transition-state theory on rev-vdW-DF2//r2SCAN+rVV10 run on Ge(100)(2×1) with two H atoms per dimer (one on each Ge), etch step (*Ge)2(*GeH)Ge(NH2) + HF(g) → (*Ge)2GeF(NH2) + *GeH2 (HF breaking the Ge-Ge dimer bond), 1.28 nm² cell (remark: r2SCAN+rVV10 missed its lab check on barriers; a higher saddle may lie on the way) finished: log base 10 of the number of barrier crossings per second per open site from the gas at 250 °C and 1 Torr = -3.1, log base 10 of the number of barrier crossings per second per open site from the gas at 600 °C and 1 Torr = -0.4, log10 of the forward rate constant (s⁻¹) at 25 °C, starting from the adsorbed reactant = -9.6, log10 of the forward rate constant (s⁻¹) at 250 °C, starting from the adsorbed reactant = 0.3, log10 of the forward rate constant (s⁻¹) at 600 °C, starting from the adsorbed reactant = 5.6
DFT-PBEsol run on diffusion of the pair of substitutional Ge and a vacancy on Si sites in bulk C11b WSi2 (remark: not checked against measurements) finished: activation energy for migration = 0.82 eV
DFT-r2SCAN run on a-InZnO (In:Zn = 1:2), Zn atom (bonded to 4 O; 2.50 Å from the defect) at interstitial H (charge -1; as a hydroxyl; nearest metals Zn at 2.4 Å, Zn at 2.5 Å, Zn at 2.5 Å, Zn at 2.5 Å and In at 3.1 Å) (remark: such values missed their lab check; a learned potential made the glass; it may ionize in a larger cell; metals trap two of the electrons, and in HSE06 such forms are almost never as stable as charge +1; includes a lasting rearrangement of the glass) finished: zinc-67 quadrupolar coupling C_Q = 20.8 MHz, ηQ = 0.38
transition-state theory on r2SCAN+rVV10 run on single Ge adatom on the Ag(111) surface (remark: this method missed its lab check on barriers; only a scale, as the barrier is under 3 kT) finished: site-to-site jump frequency per path along the easiest direction at 100 °C = 1.7e+11 s⁻¹, site-to-site jump frequency per path along the easiest direction at 250 °C = 3.4e+11 s⁻¹, site-to-site jump frequency per path along the easiest direction at 400 °C = 5e+11 s⁻¹